First-principles data

| Formula | Space group | Method | Interband ε2 at 3 eV | Interband ε2 at 5 eV |
|---|---|---|---|---|
| cubic La₃Mn₄O₁₂Sr | Im3̄m | r2SCAN+U | 0.46 | 3.3 |
| orthorhombic Al₁₁Cu₉Ni₄ | Cmmm | r²SCAN | 14 | 7.3 |